First-principles data

Within r²SCAN+rVV10, MgInAlP2Se (Pc) is found to have a volume of 23.8 Å³/atom. Zn2InPN4 (Pmn21) was studied in HSE06 hybrid DFT, where its volume equals 11.5 Å³/atom. LiNi8Ga3O16 (C2) was studied in r²SCAN+U, where its volume equals 9.8 Å³/atom. NaSbO2(OH)2 (P21/c) was studied in r²SCAN+rVV10, where its volume equals 10.0 Å³/atom. Within r2SCAN meta-GGA, Be2SiC2 (P42/nmc) is found to have a volume of 8.2 Å³/atom. Within r²SCAN+rVV10, Ca3GeSe2S2 (Cmc21) is found to have a volume of 24.3 Å³/atom. Within r2SCAN meta-GGA, Ni4Pt (I4/m) is found to have a volume of 11.6 Å³/atom. Within r2SCAN meta-GGA, RbRa27In24OSe19 (Cm) is found to have a volume of 37.0 Å³/atom.